Computed values

ZrTiS<sub>2</sub>Se<sub>2</sub> in Pm, no. 6
functional: r2SCAN
remark: doubtful
density of states within about 0.2 eV of the Fermi level: 0.061 states/eV per atom